{"formula": "RuGe2", "sg": "I4/mcm", "xc": "LDA", "density of states within about 0.4 eV of the Fermi level [states/eV per atom]": 0.541, "highest zone-centre vibration of the computed cell [cm⁻¹]": 294.2}
{"formula": "AlCoSi", "sg": "P4/nmm, tetragonal", "xc": "PBEsol+SOC", "density of states within about 0.4 eV of the Fermi level [states/eV per atom]": 0.519}
{"formula": "In3Sc2Ti", "sg": "P4/mmm, tetragonal", "xc": "PBEsol", "remark": "doubtful: two programs disagree under PBEsol", "density of states within about 0.4 eV of the Fermi level [states/eV per atom]": 0.806, "largest spin moment on one atom [μB]": 0.362}
{"formula": "C3NbTaW", "sg": "Fmm2, orthorhombic", "xc": "BEEF-vdW", "density of states within about 0.4 eV of the Fermi level [states/eV per atom]": 0.406}
{"formula": "Cu4Ni2PtRh", "sg": "Fmm2, orthorhombic", "xc": "AM05", "density of states within about 0.4 eV of the Fermi level [states/eV per atom]": 1.108, "spin polarisation near the Fermi level [%]": -21.04, "largest spin moment on one atom [μB]": 0.457}
{"formula": "Mo2NbW", "sg": "Ama2, orthorhombic", "xc": "vdW-DF3-opt1", "density of states within about 0.4 eV of the Fermi level [states/eV per atom]": 0.760}
{"formula": "VWZr2", "sg": "R-3m, rhombohedral", "xc": "v2-sregTM", "density of states within about 0.4 eV of the Fermi level [states/eV per atom]": 1.296, "largest spin moment on one atom [μB]": 1.923}
{"formula": "MnNb2Ta2", "sg": "Fmmm, orthorhombic", "xc": "LDA", "density of states within about 0.4 eV of the Fermi level [states/eV per atom]": 0.912}
{"formula": "VPd2Cu", "sg": "I4/mmm", "xc": "PBEsol", "density of states within about 0.4 eV of the Fermi level [states/eV per atom]": 0.784, "shear modulus (Hill average) [GPa]": 89.71, "Young's modulus (Hill average) [GPa]": 233.6, "largest spin moment on one atom [μB]": 1.061, "Poisson's ratio (Hill average)": 0.302, "longitudinal speed of sound in a polycrystal [km/s]": 5.569}
{"formula": "C2GeSi5", "sg": "Pmm2, orthorhombic", "xc": "PBEsol", "density of states within about 0.4 eV of the Fermi level [states/eV per atom]": 0.101, "highest zone-centre vibration of the computed cell [cm⁻¹]": 802.9}
{"formula": "PtS3SeTa", "sg": "Pm, monoclinic", "xc": "r2SCAN+D3(BJ)", "density of states within about 0.4 eV of the Fermi level [states/eV per atom]": 0.372, "highest zone-centre vibration of the computed cell [cm⁻¹]": 406.9}
{"formula": "Al9TaTi2", "sg": "Fmmm, orthorhombic", "xc": "BEEF-vdW", "density of states within about 0.4 eV of the Fermi level [states/eV per atom]": 0.361}